Calculated properties

| Formula | Space group | Case | Method | Remark | Result |
|---|---|---|---|---|---|
| (2×1) Si(100) with one hydrogen atom chemisorbed on each atom of the surface dimers | - | etch step (*Si)2(*SiH)Si• + SF4(g) → (*Si)2(*SiH)SiF + SF3(g) (the dangling bond taking F from SF4), 1.18 nm² slab model | r²SCAN+rVV10 | this method missed its lab check on barriers; semilocal DFT tends to lower or remove radicals' barriers | Ea (from the adsorbed state) 0.48 eV; TS energy relative to isolated reactants -0.15 eV; Ea,rev (from adsorbed products) 1.82 eV |
| ordered Hf0.5Zr0.5O2 | Pc, #7 | Ti substituting for Hf, net spin moment: 1 μB for charge +1, 0 μB for charge 0 | r²SCAN | the same atoms are lower as another defect; one charge would lose its carrier to a band; the host itself traps this carrier about as well; this method missed its lab check | donor level (+/0) above Ev -0.05 eV; donor level (+/0) below Ec 4.52 eV |
| β-Ga2O3 | C2/m | S on O's site next to Zn on Ga's site, charge 0, spin 1/2, on the Ga site with 4 O at a mean 1.84 Å and the O site with 3 Ga at a mean 1.91 Å, about Cs symmetry, nucleus: O with 3 Ga at 1.84 to 1.94 Å, 3.08 Å from the atom with the most spin, mean of 2 alike | HSE | this charge is never the stable one | smallest-magnitude principal value of the ¹⁷O hyperfine tensor -2.47 MHz; oxygen-17 hyperfine interaction tensor eigenvalue with the middle absolute value -2.56 MHz; ¹⁷O HFC principal value Aii (greatest in magnitude) -12.5 MHz; core contribution to the ¹⁷O Fermi contact term 2.50 MHz |
| hydroxylated α-Al2O3(0001) slab carrying 15.3 bridging OH groups per square nanometer of surface | - | C atom (bonded to 3 C; 3.8 Å above the adsorbate-free surface's top heavy atom) of intact adsorbed Mg(EtCp)2, areal coverage of 0.73 per square nanometer | r²SCAN ΔSCF on r²SCAN+rVV10 geometries | not checked against measurements; partly dissociated, with a bond stretched by over 18% | core-level C 1s binding-energy shift (relative to C bonded to 3 C and Mg in gaseous Mg(EtCp)2) -3.11 eV; initial-state part of the C 1s shift (relative to C bonded to 3 C and Mg in gaseous Mg(EtCp)2) -2.24 eV; final-state (screening) part of the C 1s shift (relative to C bonded to 3 C and Mg in gaseous Mg(EtCp)2) -0.87 eV |
| the gas-phase ligand exchange Ga(CH3)3 + SiF4 → Ga(CH3)2F + SiF3CH3 | - | - | CCSD(T)//ωB97X-D3(BJ) | not checked against measurements; its basis overbinds saddles with such heavy atoms, so the barrier is probably too low | activation enthalpy at 298 K relative to the separated reactants on the singlet surface 83.4 kJ mol⁻¹ |
| β-Si3N4(0001) with 6.0 NH2 and 6.0 NH per nm² | - | etch step (*N)SiF3 + H2S(g) → *NH + SiF3(SH)(g) (H2S breaking the last Si-N back bond; once the site has reacted with 2 HF; the site also has a dative bond), 1.50 nm² cell | HSE06-D3(BJ)//r²SCAN+rVV10 | r2SCAN+rVV10 missed its lab check on barriers; other bonds change too; the reference surface relaxed to a lower form | Ea (from the adsorbed state) 1.23 eV; TS energy relative to isolated reactants 0.84 eV; Ea,rev (from adsorbed products) 1.35 eV; overall reaction barrier, taken as the greatest climb from any state to a later one on the energy profile including desorption 1.23 eV |
| the gas-phase ligand exchange NbI5 + Al(CH3)2Cl → NbClI4 + Al(CH3)2I | - | - | collision-limit rate theory on CCSD(T)//ωB97X-D3(BJ) | not checked against measurements; no saddle was found, and the real rate may be far lower; one step's saddle wasn't found in DFT | log10 of an upper bound on the high-pressure-limit rate coefficient in cm³ molecule⁻¹ s⁻¹ at 100 °C -10.7; log10 of an upper bound on the high-pressure-limit rate coefficient in cm³ molecule⁻¹ s⁻¹ at 200 °C -10.4; log10 of an upper bound on the high-pressure-limit rate coefficient in cm³ molecule⁻¹ s⁻¹ at 300 °C -10.1; log10 of an upper bound on the high-pressure-limit rate coefficient in cm³ molecule⁻¹ s⁻¹ at 400 °C -10.0 |
| perovskite CaTiO3 with 1 Ce for Ti in 8 formula units | - | stress-free, space group P1 | r²SCAN+rVV10 | not checked against measurements | fractional contribution of oxygen to the valence band edge 0.88; fractional contribution of cerium to the valence band edge 0.07; normalized projection of the CBM onto Ce atoms 0.98 |
| amorphous In-Ga-Zn oxide (In:Ga:Zn = 2:1:2) | - | O atom (bonded to 2 In and 1 Zn; 3.60 Å from the defect) at two interstitial H from a split H2 (charge 0; as one H on metal and a hydroxyl; the metals nearest to either H are In at 1.9 Å, Zn at 2.4 Å, Zn at 2.4 Å, Zn at 2.5 Å and Zn at 2.5 Å) | r²SCAN | such values missed their lab check; a learned potential made the glass | ¹⁷O NMR quadrupolar coupling parameter C_Q 4.74 MHz; asymmetry parameter of the nuclear quadrupole interaction 0.30 |
| gas-phase reaction between SiCl(CH3)3 and GeH2 yielding the insertion product CH3GeH2SiCl(CH3)CH3 | - | - | PBE0-D3(BJ)//ωB97X-D3(BJ) | - | enthalpy change of the reaction at 298 K -162.4 kJ mol⁻¹ |
| α-quartz SiO2 | - | Bi substituting for Si, charge 0, spin 1/2, about C1 symmetry, nucleus: O with 1 Si at 1.62 Å and 1 Bi at 2.07 Å, 3.94 Å from the atom with the most spin | r²SCAN on HSE06 geometries | - | ¹⁷O quadrupole coupling constant -5.59 MHz; Voronoi atomic spin population ρ 0.244 electrons |
| polar orthorhombic (Pca21) ZrO2 with Ba on 3.12% of the cation sites and Ta on 6.25% of the cation sites | - | stress-free, one quasi-random Zr29Ta2BaO64 cell, uniform polarization reversal through the tetragonal structure | r²SCAN+rVV10 | - | V/N_cation at the transition state 34.41 Å3; computed Eg (at the transition state) 4.1 eV |